G0W0 with spin-orbit coupling gives orthorhombic beryllium gallium oxide (BeGa2O4) (Pnma, orthorhombic) a calculated electronic band gap of 6.3 eV.
r2SCAN meta-GGA predicts that tetragonal yttrium tin telluride (Y5Sn2Te5) (I4/mmm, tetragonal) has a calculated electronic band gap of 0.0 eV.
r²SCAN+rVV10 gives triclinic Er1 F7 Rb1 Sb1 (P-1, triclinic) a mean atomic volume of 16 Å^3/atom.
r²SCAN, from the optical spectrum gives SrNd3Te4 (R-3m) a free-carrier plasma energy of 3.81 eV.